DFT results

C2 N3 Nb6 Si1 in Amm2 / DFT (PBE) (remark: doubtful: the cell and its end members may not have kept one structure) / energy of mixing from Nb2CN and Nb2SiN in the Amm2 structure: 114.7 meV/atom